With DFT (PBEsol), we obtain for Fr2Cu2TiTe4 (C222) (remark: doubtful) an average ε_∞ of 7.812 and a polarization-averaged long-wavelength refractive index of 2.795.
With r2SCAN meta-GGA, we obtain for ordered Ba0.5Sr0.5Al2O4 (P1) an average ε_∞ of 2.806 and a polarization-averaged long-wavelength refractive index of 1.675.